Simulation summary

According to WC, hexagonal TiB2 has a N(E) within ~0.4 eV of EF of 0.140 states/eV per atom.
According to PBEsol, Co3NiSi2 in No. 31 has a N(E) within ~0.4 eV of EF of 0.815 states/eV per atom, a spin polarization ratio near the Fermi energy of -17.09 % and a largest single-site spin moment (m_max) of 0.516 μ_B.
At the HSE06 level, a neutral Mg vacancy (next to 4 Mg and 12 Zn) in Mg3Zn8Ga in Cm (36-atom cell) shows a N(E) within ~0.4 eV of EF of 0.250 states/eV per atom.
At the GAM level, a Cr-for-Co substitution in Na2CoSe2 in No. 72 (1 of 6 replaced) (remark: not the ground state) shows a N(E) within ~0.4 eV of EF of 0.602 states/eV per atom, a spin polarization ratio near the Fermi energy of -46.67 %, a total magnetization of the cell of 15.86 μ_B and a largest single-site spin moment (m_max) of 2.559 μ_B.
According to PBEsol, Ca3AlO in Pm-3m has a N(E) within ~0.4 eV of EF of 0.567 states/eV per atom, a G_VRH of 26.29 GPa, a Hill-averaged Young's modulus of 68.02 GPa, a c11 of 68.47 GPa, a c12 of 48.13 GPa and a c44 of 48.61 GPa.
According to LDA, Pt2Pd in No. 139 has a N(E) within ~0.4 eV of EF of 1.599 states/eV per atom.
At the PBEsol level, Nb substituting for V (site 3 of 3) in V10Si6C in P-31m (1 in 20) shows a N(E) within ~0.4 eV of EF of 0.684 states/eV per atom.
According to r2SCAN, a Cl-for-S substitution in MoCS in No. 36 (1 of 12 replaced) has a N(E) within ~0.4 eV of EF of 0.216 states/eV per atom.